Ge(110):H (1 H per top Ge), etch step (*Ge)(*GeH)2GeCl + HCl(g) → (*Ge)(*GeH)GeCl2 + *GeH2 (HCl breaking the Ge-Ge chain bond), 1.36 nm² surface cell | r²SCAN+rVV10 | newly formed Ge–Cl bond distance in the product state: 2.21 Å | newly formed Ge–H bond distance in the product state: 1.55 Å
Si0.5Ge0.5(100)-(2×1) with its dimer atoms each bearing one H, etch step (*Ge)2(*SiH)GeH + Cl2(g) → (*Ge)(*SiH)GeHCl + *GeCl (Cl2 breaking the Ge-Ge back bond), 1.22 nm² surface cell | r²SCAN+rVV10 (remark: one random arrangement of the alloy) | length of the new Ge-Cl bond in the product (shorter of two): 2.20 Å | length of the new Ge-Cl bond in the product (longer of two): 2.27 Å